Simulation summary

r2SCAN on HSE06 geometries gives Au on Si's site next to Sn on Si's site in diamond cubic Si (space group Fd-3m) (charge +1, spin 1, about C3v symmetry, nucleus: Si with 3 Si at 2.34 to 2.37 Å and 1 Sn at 2.54 Å, 4.24 Å from the atom with the most spin, mean of 3 alike) (remark: the ground state is unsure; the isotropic part lacks core polarization) a ²⁹Si Fermi contact term of -3.76 MHz and an anisotropic ²⁹Si hyperfine constant b (A∥ = a + 2b) of -1.67 MHz.
hybrid DFT (HSE06) predicts that a Si vacancy complexed with B at the Si position in beta-carborundum (3C polytype, charge -1, spin 1, about Cs symmetry, nucleus: Si with 4 C at 1.84 to 1.90 Å, 3.73 Å from the atom with the most spin, mean of 2 alike) (remark: the ground state is unsure; may be spin-contaminated; the isotropic part lacks core polarization) has a ²⁹Si Fermi contact term of 15.1 MHz and an anisotropic ²⁹Si hyperfine constant b (A∥ = a + 2b) of 0.40 MHz.